First-principles data

[hybrid DFT (HSE06)] an O vacancy near the interface of Al2O3 on Al0.25Ga0.75N(0001), 0.8 Å into the amorphous Al2O3 from interface 1, the Ga face, (0001), of Al0.25Ga0.75N against Al2O3 (remark: one site in one model; shallow levels aren't counted; a nearby site is lower; a lower state of another sort isn't counted; a lower structure may be missing): lowest-energy charge state with the Fermi level at the Al0.25Ga0.75N valence band edge = 2 e, thermodynamically stable charge state at E_F = E_CBM in Al0.25Ga0.75N = 0.00 e
[DFT (r2SCAN)] near-interface N dangling bond back-bonded to two Ga and one Al for Si3N4 on polar Al0.25Ga0.75N faces, N-face Al0.25Ga0.75N(000-1)/Si3N4, interface no. 2, 1.1 Å on the Al0.25Ga0.75N side (remark: one site in one model; shallow levels aren't counted): lowest-energy charge state with the Fermi level at the Al0.25Ga0.75N valence band edge = 0.00 e, thermodynamically stable charge state at E_F = E_CBM in Al0.25Ga0.75N = -1 e
[TASK] Ga dangling bond (backed by three N) with added F near the interface of SiO2 on the polar faces of Al0.25Ga0.75N, in the Al0.25Ga0.75N layer, 0.5 Å from its metal-polar (0001) boundary with SiO2 (interface 1) (remark: one site in one model; shallow levels aren't counted; a lower structure may be missing; the passivant doesn't stay bonded at the defect; the defect moves or rebonds away from this site): lowest-energy charge state with the Fermi level at the Al0.25Ga0.75N valence band edge = 0.00 e, thermodynamically stable charge state at E_F = E_CBM in Al0.25Ga0.75N = -1 e